Calculated properties

At the r2SCAN meta-GGA level, YbIr2Si2 (I4/mmm) (remark: the magnetic order is undecided) shows a total magnetic moment per atom of 0.05 μB/atom.

At the DFT (PBEsol) level, Li3BiBrCl5 (P1) shows a V/N of 22.3 Å^3/atom.

At the DFT-LDA level, trigonal SrMg₂Cl₆ (No. 162) shows a reflectivity at 58.4 nm (TDDFT) of 4.5 %, a reflectivity at 30.4 nm (TDDFT) of 0.36 %, a TDDFT absorption depth at 58.4 nm of 14.2 nm, a TDDFT absorption depth at 30.4 nm of 128.3 nm and an absorption length ratio L_abs(30.4 nm)/L_abs(58.4 nm) of 9.0.

At the r²SCAN+rVV10 level, monoclinic Pb₃(CN₂)S₂ (No. 12) shows a ΔEf of -0.29 eV atom⁻¹.

At the r2SCAN meta-GGA level, cubic Li₂MgSi (No. 216) shows a theoretical density of 1.71 g/cm^3, an E_compound − E_competing phases of 18 meV/atom and an atomisation energy per atom of 2.65 eV atom⁻¹.

At the vdW-DF-cx level, trigonal TiTa₂S₆ (No. 162) shows a calculated energy band gap of 0.00 eV.

At the DD-r²SCANH with spin-orbit coupling level, rhombohedral PbZrO₃ (No. 160) shows a calculated energy band gap of 4.44 eV.

According to r2SCAN meta-GGA, rhombohedral Th₂O₃Br₂ (No. 166) has a theoretical density of 7.63 g/cm^3 and an atomisation energy per atom of 6.60 eV atom⁻¹.

At the an independent-particle absorption spectrum (r²SCAN+rVV10, shifted to HSE06's gap) level, triclinic Tc₂O₅F₄ (No. 2) shows an optical birefringence at 589 nm of 0.397, a refractive index at 589 nm of 2.35 and a calculated energy of the absorption threshold above the fundamental gap of 0.10 eV.

At the r2SCAN meta-GGA level, tetragonal SrCaPb₄Sn₂ (No. 123) shows a solar absorptance of a flat surface of 18 %, a plasmonic quality factor −ε1/ε2 at 532 nm of 1.88, a reflectance at 532 nm of 82 %, a daylight transmittance at a film thickness of 10 nm of 22 % and a difference in %R between polarizations (λ = 532 nm) of 2 points.

At the r2SCAN meta-GGA level, monoclinic Hg₃TaOF₅ (No. 8) shows an optical transmission window width above the lowest-energy plasmon of 0.01 eV, a width of the photon-energy interval showing hyperbolic behaviour of 0.51 eV, a C* of 10, a CIELAB L* of 61, an a* (redness/greenness) of -3 and a b* of -10.

At the r²SCAN+rVV10 level, triclinic Li₂(NH₃)CN₂ (No. 1) (remark: without LO-TO splitting) shows a highest Γ-point phonon frequency of 3566 1/cm.

According to HSE06 hybrid DFT, 1T-Sc₂CCl₂ has a calculated energy band gap of 1.63 eV.

At the r2SCAN meta-GGA level, tetragonal Ca₂RhH₅ (No. 107) shows a theoretical density of 3.35 g/cm^3, an E_compound − E_competing phases of -10 meV/atom and an atomisation energy per atom of 3.34 eV atom⁻¹. Measurements on Ca2RhH5 (fluorite-type metal lattice, Fm-3m) find a density of 3.4 g/cm³.

At the r2SCAN meta-GGA level, monoclinic Cd(SeCN)₂ (No. 14) shows a ΔEf of 0.19 eV atom⁻¹.

At the PBEsol, for the best-conducting or the mean polarisation level, Mg3Pd4Ga (Im-3m) (wavelength: 633, thickness: 10) (remark: above a zero of ε1 at 6.96 eV that is too damped to count) shows a lowest plasmon energy (best-conducting or mean polarization) of 15.29 eV.